With HISS, we obtain for C1 Ge4 Sn1 in I-4m2, no. 119 a computed band gap of 0.0 eV.

With AM05, we obtain for a neutral Zr(Nb) center (site 1 of 2) in C4 Nb3 Zr1 in R-3m, no. 166 (32-atom cell) a density of states within about 0.4 eV of the Fermi level of 0.329 states/eV per atom.

With GGA-PBEsol, we obtain for the (010) surface plane of Au1 Ba1 Sb1 Te3 in P21/m, no. 11 (6.7 Å film) an ionization potential of 4.3 eV.

With r²SCAN, we obtain for Li2 Mg1 Si1 in F-43m, no. 216 a lattice constant a of 6.360 Å.

Calculations on a Cu(Co) center in B2 cobalt monosilicide (1 in 16) with MS-B86bl yield a density of states within about 0.4 eV of the Fermi level of 0.495 states/eV per atom, a spin polarisation near the Fermi level of -57.65 %, a net spin moment of the cell of 12.64 μB and a largest spin moment on one atom of 0.929 μB.

With GGA-PBEsol, we obtain for Br5 Cl1 Hg1 In1 Tl1 in P1, no. 1 (remark: doubtful: this method may have relaxed the cell to another structure than the given one) a mean electron effective mass of 0.56 electron masses.

With HSE, we obtain for Se substituting for Cl in CsVCl6 in F-43m (1 in 24) a computed gap between filled and empty levels of 1.001 eV, a net spin moment of the cell of 1 μB and a largest spin moment on one atom of 1.043 μB.

With MS0, we obtain for a free-standing 2D crystal of Al1 Li1 P2 S6 an ionization potential of 6.9 eV.